Computed values

Compound	Symmetry	Theory	In 5s partial density of states at the Fermi level per eV per In atom	In 5p partial density of states at the Fermi level per eV per In atom	Al 3p partial density of states at the Fermi level per eV per Al atom
InAl₅	C2/m	DFT (r2SCAN)	0.10	0.24	0.24